Simulation summary

## TiRhMnS₄ (Cm, no. 8)
r2SCAN meta-GGA results
number of electrons in occupied 3p states per S atom: 4.6
barycentre of the filled part of the S 3p band referenced to the Fermi energy: -4.44 eV